Simulation summary

Q: What does vdW-DF3-opt1 give for TiAu4 (I4/m)?
A: The density of states within about 0.2 eV of the Fermi level is 0.717 states/eV per atom.

Q: What does DFT-PBEsol give for D019 WCo3 (P63/mmc) (+1.6% biaxial strain in the (10-10) plane)?
A: The density of states within about 0.2 eV of the Fermi level is 0.752 states/eV per atom, the spin polarisation near the Fermi level is -5.46 %, the largest spin moment on one atom is 0.356 μB and the mean in-plane stress, positive in tension is 8.972 GPa.

Task: estimate the DFT-PBEsol result for TiPtGe (P2₁/m) (constrained to the VPtGe lattice).
Answer: density of states within about 0.2 eV of the Fermi level 0.593 states/eV per atom, shear modulus (Hill average) 77.69 GPa, Young's modulus (Hill average) 209.6 GPa, Poisson's ratio (Hill average) 0.349, longitudinal speed of sound in a polycrystal 5.225 km/s and transverse speed of sound in a polycrystal 2.517 km/s

Task: estimate the DFT-PBEsol result for PmPo (Fm-3m).
Answer: density of states within about 0.2 eV of the Fermi level 0.610 states/eV per atom and mean Fermi velocity 7.724 10⁵ m/s

Task: estimate the DFT-HSE06 result for CaYSe₂ (P4/mmm).
Answer: density of states within about 0.2 eV of the Fermi level 0.232 states/eV per atom and mean Fermi velocity 10.07 10⁵ m/s

Task: estimate the HSE06+D3(BJ) result for VReSe₄ (Cm) (under 4 GPa pressure) (remark: doubtful: differences from other cells or methods may come from unequal k-meshes, smearings or other settings).
Answer: density of states within about 0.2 eV of the Fermi level 0.220 states/eV per atom

Q: What does HSE06+D3(BJ) give for Hf₃Te₂ (I4/mmm)?
A: The density of states within about 0.2 eV of the Fermi level is 0.302 states/eV per atom.

Task: estimate the DFT-r2SCAN result for Ti₈Ge (I4/mmm) (uniaxial [110] strain of +1%).
Answer: density of states within about 0.2 eV of the Fermi level 1.139 states/eV per atom, energy relative to the unstrained cell 0.411 meV/atom and uniaxial stress, positive in tension 0.780 GPa

Task: estimate the DFT (LDA) result for YTi2Al4 (I4/mmm).
Answer: density of states within about 0.2 eV of the Fermi level 1.042 states/eV per atom

Q: What does WC give for Ti₃Cu₂Ga₃ (P-62m)?
A: The density of states within about 0.2 eV of the Fermi level is 0.787 states/eV per atom.

Q: What does rMS-RPBEl give for W4AuGeC2 (P-6m2)?
A: The density of states within about 0.2 eV of the Fermi level is 0.551 states/eV per atom.

Q: What does r2SCAN+D3(BJ) give for LuSe₃ (Cmcm)?
A: The density of states within about 0.2 eV of the Fermi level is 0.168 states/eV per atom.

Q: What does DFT-r2SCAN give for CaIrPb2 (Cmcm) (+2% biaxial strain in the (001) plane)?
A: The density of states within about 0.2 eV of the Fermi level is 0.478 states/eV per atom, the energy relative to the unstrained cell is 4.105 meV/atom and the mean in-plane stress, positive in tension is 1.356 GPa.

Task: estimate the DFT (LDA) result for CeFe2Al3 (P6/mmm) (remark: not the ground state).
Answer: density of states within about 0.2 eV of the Fermi level 1.487 states/eV per atom, spin polarisation near the Fermi level -18.45 % and largest spin moment on one atom 0.706 μB

Task: estimate the SCAN+rVV10 result for BaGdS2 (R-3m).
Answer: density of states within about 0.2 eV of the Fermi level 0.374 states/eV per atom, mean Fermi velocity 5.963 10⁵ m/s, spin polarisation near the Fermi level -2.85 % and largest spin moment on one atom 6.913 μB

Task: estimate the DFT-PBEsol result for Ru₃Co₄Sn₂ (P-3m1) (constrained to the Fe₃Co₄Sn₂ lattice).
Answer: density of states within about 0.2 eV of the Fermi level 1.196 states/eV per atom, spin polarisation near the Fermi level -16.12 % and largest spin moment on one atom 1.092 μB

Q: What does DFT (LDA) give for Rh₃Zn₂Sb (P-3m1)?
A: The density of states within about 0.2 eV of the Fermi level is 0.547 states/eV per atom.

Task: estimate the DFT-HSE06 result for CoPt₃Ni₂Si₃ (Imm2) (uniaxial [001] strain of +1.5%).
Answer: density of states within about 0.2 eV of the Fermi level 0.417 states/eV per atom

Q: What does DFT-HSE06 give for Hf₃TiN₂ (Amm2) (+1% (001) biaxial strain)?
A: The density of states within about 0.2 eV of the Fermi level is 0.315 states/eV per atom.

Task: estimate the TM result for LiNi2Al (P4/mmm).
Answer: density of states within about 0.2 eV of the Fermi level 0.425 states/eV per atom and mean Fermi velocity 4.588 10⁵ m/s

Q: What does r2SCAN+SOC give for WPd₃Cu₂ (P4/mmm) (+2% (001) biaxial strain)?
A: The density of states within about 0.2 eV of the Fermi level is 0.503 states/eV per atom, the energy relative to the unstrained cell is 4.932 meV/atom and the mean in-plane stress, positive in tension is 2.817 GPa.

Q: What does r2SCAN+rVV10 give for SnPtS₃Te (P3m1) (uniaxial [11-20] strain of +0.8%)?
A: The density of states within about 0.2 eV of the Fermi level is 0.222 states/eV per atom, the energy relative to the unstrained cell is 0.352 meV/atom and the uniaxial stress, positive in tension is 0.803 GPa.

Q: What does optB88-vdW give for S (I4/mmm) (under 3 GPa pressure)?
A: The density of states within about 0.2 eV of the Fermi level is 0.321 states/eV per atom and the mean Fermi velocity is 8.877 10⁵ m/s.

Q: What does r2SCAN+SOC give for PdPtB (P2/m)?
A: The density of states within about 0.2 eV of the Fermi level is 0.253 states/eV per atom.